When p-type transport in β-tellurium(IV) oxide is calculated with HSE06+SOC, the Seebeck coefficient at 900 K (doping 1e+18 per cm³) is 752 μV/K, the Seebeck coefficient at 900 K (doping 1e+19 per cm³) is 554 μV/K, the Seebeck coefficient at 900 K (doping 1e+20 per cm³) is 359 μV/K and the Seebeck coefficient at 900 K (doping 1e+21 per cm³) is 183 μV/K.
We ran HSE06+SOC on mobile electrons in CaAlTaO5 in C2/c and found that its Seebeck coefficient at 900 K (doping 1e+18 per cm³) is -769 μV/K, its Seebeck coefficient at 900 K (doping 1e+19 per cm³) is -571 μV/K, its Seebeck coefficient at 900 K (doping 1e+20 per cm³) is -374 μV/K and its Seebeck coefficient at 900 K (doping 1e+21 per cm³) is -190 μV/K.
When mobile electrons in beta-silver vanadium trioxide in Cm is calculated with HSE06+SOC, the Seebeck coefficient at 900 K (doping 1e+18 per cm³) is -817 μV/K, the Seebeck coefficient at 900 K (doping 1e+19 per cm³) is -619 μV/K, the Seebeck coefficient at 900 K (doping 1e+20 per cm³) is -421 μV/K and the Seebeck coefficient at 900 K (doping 1e+21 per cm³) is -224 μV/K.
We ran HSE06+SOC on p-type transport in half-Heusler ScAuSn and found that its Seebeck coefficient at 900 K (doping 1e+18 per cm³) is -29 μV/K, its Seebeck coefficient at 900 K (doping 1e+19 per cm³) is -7 μV/K, its Seebeck coefficient at 900 K (doping 1e+20 per cm³) is 133 μV/K and its Seebeck coefficient at 900 K (doping 1e+21 per cm³) is 79 μV/K.